monoclinic hafnium dioxide (P2$_1$/c), La-W pair (La$_\text{Hf}$–W$_\text{Hf}$), charge -2, spin 3/2, about C1 symmetry, nucleus: Hf with 7 O at 2.04 to 2.23 Å, 3.35 Å from the atom with the most spin by DFT-HSE06 (remark: hardly checked against measurements for such a metal; the isotropic part lacks core polarization) → principal component of A(¹⁷⁷Hf) with the smallest absolute value 4.43 MHz, intermediate-magnitude principal value of the ¹⁷⁷Hf hyperfine tensor 4.76 MHz, principal component of A(¹⁷⁷Hf) with the largest absolute value 4.87 MHz
ordered Hf$_{0.5}$Zr$_{0.5}$O$_2$ (Pc), La-W pair (La$_\text{Zr}$–W$_\text{Hf}$), polar orthorhombic phase, Hf and Zr in alternate (001) planes, charge -2, spin 3/2, about C1 symmetry, nucleus: Hf with 7 O at 2.04 to 2.25 Å, 3.41 Å from the atom with the most spin by DFT-HSE06 (remark: hardly checked against measurements for such a metal; the isotropic part lacks core polarization) → principal component of A(¹⁷⁷Hf) with the smallest absolute value 3.58 MHz, intermediate-magnitude principal value of the ¹⁷⁷Hf hyperfine tensor 3.88 MHz, principal component of A(¹⁷⁷Hf) with the largest absolute value 4.25 MHz